- AlGaInP3 (space group P3m1), (11-20) facet, 5.9 Å film: PBE ionization energy 5.40 eV
- ordered GaP0.5As0.5 (space group P3m1), (11-20) facet, 7.9 Å film: PBE ionization energy 5.35 eV
- Cd3S2Se (space group Imm2), (010) facet, 12.6 Å film: PBEsol ionization energy 5.77 eV
- ordered ZrSTe0.375Se0.625, 2D sheet: HSE06 ionization energy 5.53 eV
- AlInO3 (space group P63/mmc), (10-10) facet, 11.3 Å film: HSE06@PBE ionization energy 6.82 eV
- zinc blende Si0.5Ge0.5, (110) facet, 4.0 Å film, hydrogen-capped: LDA ionization energy 5.16 eV
- hafnium germanate (HfGeO4) (space group P2/c), (001) facet, 7.4 Å film: PBEsol ionization energy 5.77 eV
- platinum disulfide (PtS2) (space group Pa-3), (001) facet, 8.7 Å film: PBEsol (remark: doubtful: the cells may differ in a second way, such as a distortion that only some of them made, so their differences needn't come from the stated change) ionization energy 5.29 eV
- hafnium oxide (HfO2) (space group P42/nmc), (100) facet, 5.3 Å film: HSE06@PBE ionization energy 5.80 eV
- 1T-HfSe2 (space group P-3m1), sheet, 2 layers: LDA ionization energy 5.63 eV
- MgCdI4, sheet: revTPSS ionization energy 6.50 eV
- scheelite-type thorium germanate, (001) facet, 11.5 Å film: PBEsol ionization energy 6.79 eV
- β-silicon nitride, (0001) facet, 5.8 Å film: HSE06@PBE ionization energy 7.08 eV
- LiAsSe2 (space group C2/m), (110) facet, 16.3 Å film: optB86b-vdW ionization energy 5.14 eV
- fergusonite YNbO4 (space group C2/c), (110) surface, 4.8 Å film: PBE ionization energy 6.20 eV
- ordered Mg0.5Zn0.5O (space group P3m1), (11-20) facet, 9.9 Å film: revPBE ionization energy 5.59 eV